{"compound": "amorphous InGaZnO4 (cooled at 270 K/ps)", "system": "Zn atom (bonded to 4 O at 1.93 to 2.00 Å), defect-free, quenched sample 7", "method": "HSE06 on r2SCAN geometries", "remark": "such values missed their lab check; a learned potential made the glass", "quadrupole coupling C_Q of ⁶⁷Zn [MHz]": 12.3}